{"compound": "HfSiC2", "space_group": "P63mc, #186", "system": "-3% uniaxial strain parallel to [11-20]", "method": "DFT-LDA", "calculated minimum direct band gap [eV]": 0.749}